Computed values

## a-HfO2 (6.7 F/nm²), surface Hf atom (bonded to 3 O and 4 F, and to N of the adsorbate; 2.7 Å below the adsorbate-free surface's top heavy atom) beside intact adsorbed aniline, θ = 0.84 nm⁻²
r²SCAN on r²SCAN+rVV10 geometries results
remark: one small patch, and a learned potential made the glass; the surface is metastable, as it has a lower form
Bader atomic charge q(Hf) in the electronic ground state: 2.70 e
Hf Bader charge (core-hole state, incl. hole charge): 2.85 e